Computed values

formula; space group; method; result; expt.
RhPdSi; F-43m; r2SCAN; density of states at the Fermi energy 0.39 per eV per atom; -
HO6SrTeV; P2_1/c; r2SCAN; heat of formation -2.16 eV/atom; -
Cu2SSiTe3Zn; Cm; r2SCAN; "shear elastic modulus 29.8 GPa; E-modulus 77.1 GPa; Poisson's ratio σ 0.29; calculated density 5.46 g/cm^3; bulk modulus (K) 62.2 GPa; A^U 0.74"; -
La4NPd2; C2/m; r2SCAN; density of states at the Fermi energy 0.68 per eV per atom; -
InMgPt; P-62m; r2SCAN; density of states at the Fermi level with spin-orbit coupling 0.33 per eV per atom; -
La6BiSe5; C2/m; r2SCAN+rVV10; computed E_gap with SO coupling 0.00 eV; -
N4NpPuSr2; P2/m; r2SCAN; "Pu 5f orbital occupancy per atom 4.9; occupied Pu 5f band center relative to the Fermi level -1.62 eV; N 2p orbital occupancy per atom 4.1; occupied N 2p band center relative to the Fermi level -2.72 eV"; -
AsCuSiZr; P4/nmm; r2SCAN; "zz component of the Zr electric-field-gradient tensor in its principal axis system 1.71 ×10²¹ V/m²; asymmetry parameter η of the Zr EFG tensor 0.00; magnitude of e²qQ/h at the Zr site 7.27 MHz; highest Zr NQR frequency 2.18 MHz; zz component of the Cu electric-field-gradient tensor in its principal axis system 1.64 ×10²¹ V/m²; asymmetry parameter η of the Cu EFG tensor 0.00"; -
Rh6VW; P4/mmm; r2SCAN; "density of states at the Fermi level with spin-orbit coupling 0.58 per eV per atom; SOC-corrected cohesive energy 5.80 eV/atom"; -
NbRhSi; Pnma; r2SCAN; average interband ε₂ between 800 and 2500 nm 39; -
Ba2O6YZr; Fm-3m; r2SCAN; "real part ε1 of the complex permittivity for 633 nm light 2.9; dielectric loss factor ε″ at 633 nm wavelength 0.13"; -
In2PuSe4Y; P2/m; r2SCAN+rVV10; "average net Bader charge per Y atom 1.93 e; average net Bader charge per In atom 0.64 e; average net Bader charge per Pu atom 1.69 e; average net Bader charge per Se atom -1.22 e"; -
ordered Cs0.5Li0.5NpSe2; Cmcm; r2SCAN+rVV10; "magnitude of e²qQ/h at the Li site 0.062 MHz; highest Li NQR frequency 0.031 MHz"; -
In2Se4Zn; I-4; r2SCAN; r2SCAN band gap before spin-orbit correction 1.51 eV; band gap 1.82 eV (defect chalcopyrite, 298 K)
BaIn4Ir; Pmma; r2SCAN; "In 5p orbital occupancy per atom 2.2; occupied In 5p band center relative to the Fermi level -2.91 eV"; -
EuH6O16S4; P-1; r2SCAN+rVV10 shifted to the HSE06 gap; "refractive index in the long-wavelength limit 1.54; ε_inf 2.38; real refractive index (589 nm) 1.55; birefringence Δn at long wavelengths 0.052; refractive-index anisotropy at 589 nm 0.053; Abbe coefficient 73"; -